First-principles data

crystal & space group & theory & plasma frequency [eV] & root-mean-square Fermi velocity [×10⁵ m/s] & resistivity–mean free path product (ρλ) [×10⁻¹⁶ Ω m²] & lowest plasma frequency ωp [eV] & max. plasma freq. [eV] & resistivity scaling figure of merit ρλ for the best axis [×10⁻¹⁶ Ω m²] \\
\hline
trigonal Y2HfN3 & P-3m1 & DFT-r2SCAN & 5.17 & 8.79 & 16.5 & 4.45 & 5.49 & 14.8 \\